DFT results

Calculations on SiClI<sub>3</sub>* on Si-terminated Mo<sub>3</sub>Si(110) with rev-vdW-DF2 (remark: this method missed its lab check; some starts fell apart, so it may be short-lived) yield an adsorption energy (negative if bound) of -2.44 eV and a formation energy (against HCl(g), SiH4(g), HI(g) and H2(g)) of -5.19 eV.
With ωB97M-V//r²SCAN+rVV10, we obtain for Si<sub>2</sub>H<sub>6</sub> on bare TiO<sub>2</sub> anatase (101) (coverage 0.86 per nm², intact) (remark: not checked against measurements; at best metastable, as a reacted form is lower in r2SCAN+rVV10) an adsorption energy (negative if bound) of -0.62 eV.
Calculations on SiH3(NMe2) adsorbed on a free monolayer of MoS2 (coverage 0.72 per nm², intact) with r²SCAN+rVV10 (remark: not checked against measurements) yield an adsorption energy (negative if bound) of -0.45 eV.
Calculations on WOF* on Si-terminated t-WSi<sub>2</sub>(112) with optB88-vdW//rev-vdW-DF2 (remark: the same calculation in rev-vdW-DF2 missed its lab check) yield an adsorption energy (negative if bound) of -5.79 eV and a formation energy (against W(s), HF(g), H2O(g) and H2(g)) of -2.00 eV.
Calculations on butanal adsorbed on amorphous SiO2 with 4.1 OH per nm² (coverage 0.69 per nm², intact) with r²SCAN+rVV10 (remark: this method missed its lab check; one small patch, and a learned potential made the glass; the surface is metastable, as it has a lower form; at best metastable, as a reacted form is lower in r2SCAN+rVV10) yield an adsorption energy (negative if bound) of -1.19 eV.
With ωB97M-V//r²SCAN+rVV10, we obtain for 2,2,6,6-tetramethyl-3,5-heptanedione (enol) adsorbed on hydroxylated monoclinic ZrO2(-111), with 4.5 bridging OH per nm² (coverage 0.56 per nm², intact) (remark: not checked against measurements; at best metastable, as a reacted form is lower in r2SCAN+rVV10) an adsorption energy (negative if bound) of -1.52 eV.
With RPA@PBEsol//r²SCAN+rVV10, we obtain for acetic acid adsorbed on Si(100)-(2×1), with one Cl on each dimer atom (coverage 0.85 per nm², intact) (remark: not checked against measurements) an adsorption energy (negative if bound) of -0.18 eV.
With r²SCAN+rVV10, we obtain for Hf(NEtMe)4 adsorbed on a free monolayer of h-BN (coverage 0.74 per nm², intact) (remark: not checked against measurements) an adsorption energy (negative if bound) of -0.74 eV.
Calculations on CO on C-precovered Mo(110) (8.9 C/nm²) (1.12 nm² cell) with r²SCAN+rVV10//rev-vdW-DF2 (remark: the same calculation in rev-vdW-DF2 missed its lab check on clean surfaces; the surface itself rearranges; the layer rearranges into a higher form than its reference, and a lower one may exist; the layer has a lower arrangement that the search missed; may include a further rebuilding of the surface) yield an adsorption energy (negative if bound) of -2.44 eV and a change in adsorption energy from the clean surface (positive if weaker) of -0.28 eV.
Calculations on NO on the (211) surface of iridium with RPBE//rev-vdW-DF2 (remark: the same calculation in rev-vdW-DF2 missed its lab check) yield an adsorption energy (negative if bound) of -2.52 eV and a formation energy (against NH3(g), H2O(g) and H2(g)) of 1.58 eV.
With ωB97M-V//r²SCAN+rVV10, we obtain for Hf(NEt2)4 adsorbed on amorphous HfO2 with 6.7 OH per nm² (coverage 0.42 per nm², intact) (remark: not checked against measurements; one small patch, and a learned potential made the glass; at best metastable, as a reacted form is lower in r2SCAN+rVV10) an adsorption energy (negative if bound) of -1.59 eV.
With RPBE//rev-vdW-DF2, we obtain for tmeda adsorbed on Co/Si-terminated CoSi(100) (tmeda: tetramethylethylenediamine) (remark: the same calculation in rev-vdW-DF2 missed its lab check) an adsorption energy (negative if bound) of -0.14 eV and a formation energy (against CH4(g), NH3(g) and H2(g)) of 7.02 eV.
With RPBE//rev-vdW-DF2, we obtain for AlHCl<sub>2</sub> on the (111) surface of nickel (remark: the same calculation in rev-vdW-DF2 missed its lab check; some starts fell apart, so it may be short-lived) an adsorption energy (negative if bound) of -0.66 eV and a formation energy (against Al(s), HCl(g) and H2(g)) of -2.28 eV.
Calculations on Si<sub>3</sub>H<sub>8</sub> adsorbed on C49 TiSi<sub>2</sub>(021) with Si termination (a < c < b setting) with rev-vdW-DF2 (remark: this method missed its lab check; an adsorbate has partly split) yield an adsorption energy (negative if bound) of -1.02 eV and a formation energy (against SiH4(g) and H2(g)) of -0.86 eV.
Calculations on the enol form of acetylacetone adsorbed on the clean TiN(100) surface (coverage 0.86 per nm², intact) with vdW-DF2 (remark: the same calculation in r2SCAN+rVV10 missed its lab check) yield an adsorption energy (negative if bound) of -1.54 eV.
Calculations on Mo(N(CH3)2)4 adsorbed on Si-terminated tetragonal MoSi2(112) precovered with 6.1 Cl per nm² (1.65 nm² cell) with RPBE//rev-vdW-DF2 (remark: the same calculation in rev-vdW-DF2 missed its lab check on clean surfaces; the surface itself rearranges; includes a transfer of charge that depends on the cell, and is probably overstated; the search may have missed a lower arrangement of the layer; may include a further rebuilding of the surface) yield an adsorption energy (negative if bound) of -0.49 eV.
With rev-vdW-DF2//r²SCAN+rVV10, we obtain for Ti(OiPr)4 adsorbed on hydroxylated α-Al2O3(0001), with 15.3 bridging OH per nm² (coverage 0.73 per nm², intact) (remark: not checked against measurements) an adsorption energy (negative if bound) of -1.44 eV.
With r²SCAN+rVV10, we obtain for SiH2Cl2 adsorbed on Ru(0001), with a quarter layer of O in hcp hollows (2×2) (coverage 0.99 per nm², intact) (remark: not checked against measurements; at best metastable, as a reacted form is lower in r2SCAN+rVV10) an adsorption energy (negative if bound) of -0.83 eV.
Calculations on MeCHO adsorbed on bare α-MoO3(010) (coverage 0.77 per nm², intact) with ωB97M-V//r²SCAN+rVV10 (remark: at best metastable, as a reacted form is lower in r2SCAN+rVV10) yield an adsorption energy (negative if bound) of -0.47 eV.
Calculations on NH3 adsorbed on bare Cu(100) (coverage 0.99 per nm², intact) with RPA@PBEsol//r²SCAN+rVV10 (remark: this method missed its lab check) yield an adsorption energy (negative if bound) of -0.64 eV.
With RPBE//rev-vdW-DF2, we obtain for Cu(hfac)(vtms) adsorbed on Al-terminated θ-CuAl2(001) precovered with 15.9 Al per nm² (1.83 nm² cell, hfac: hexafluoroacetylacetonate, vtms: vinyltrimethylsilane, SiC5H12) (remark: the same calculation in rev-vdW-DF2 missed its lab check on clean surfaces; the surface itself rearranges; a bond is so stretched that an adsorbate may be little more than its pieces; an adsorbed state may be short-lived; it may split as it lands) an adsorption energy (negative if bound) of -0.52 eV and a change in adsorption energy from the clean surface (positive if weaker) of 0.72 eV.
Calculations on SF<sub>6</sub>/bixbyite-In<sub>2</sub>O<sub>3</sub>(111) (clean surface) (coverage 0.56 per nm², intact) with RPBE-D3//r²SCAN+rVV10 (remark: not checked against measurements) yield an adsorption energy (negative if bound) of -0.26 eV.
Calculations on H2 adsorbed on bare Rh(111) (coverage 1.01 per nm², intact) with vdW-DF2 (remark: the same calculation in r2SCAN+rVV10 missed its lab check; partly dissociated, with a bond stretched by over 18%; at best metastable, as a reacted form is lower in r2SCAN+rVV10) yield an adsorption energy (negative if bound) of -0.12 eV.
Calculations on HCl adsorbed on GaN(0001), with three F for every four top Ga atoms (coverage 0.95 per nm², intact) with RPBE-D3//r²SCAN+rVV10 (remark: not checked against measurements; the slab has an unscreened polarization field; at best metastable, as a reacted form is lower in r2SCAN+rVV10) yield an adsorption energy (negative if bound) of -0.17 eV.
With RPBE-D3//r²SCAN+rVV10, we obtain for HBr adsorbed on bare bixbyite Y2O3(111) (coverage 0.52 per nm², intact) (remark: not checked against measurements; at best metastable, as a reacted form is lower in r2SCAN+rVV10) an adsorption energy (negative if bound) of -0.38 eV.
With rev-vdW-DF2//r²SCAN+rVV10, we obtain for HfCp2Cl2 adsorbed on β-Si3N4(0001) with 6.0 NH2 and 6.0 NH per nm² (coverage 0.67 per nm², intact) (remark: not checked against measurements) an adsorption energy (negative if bound) of -0.67 eV.
With HSE06-D3//r²SCAN+rVV10, we obtain for MoOCl<sub>4</sub> adsorbed at the bare (111) facet of Cu<sub>2</sub>O (coverage 0.81 per nm², intact) (remark: not checked against measurements; partly dissociated, with a bond stretched by over 18%; the gap nearly closes, so it's sensitive to the cell and method; distant slab atoms move, so it may depend on the cell's size; the surface is metastable, as it has a lower form; at best metastable, as a reacted form is lower in r2SCAN+rVV10) an adsorption energy (negative if bound) of -3.70 eV.
With HSE06-D3//r²SCAN+rVV10, we obtain for NH<sub>3</sub> on F/H-terminated AlN(10-10) (one F atop every surface Al, one H atop every surface N) (coverage 1.08 per nm², intact) (remark: not checked against measurements) an adsorption energy (negative if bound) of -0.66 eV.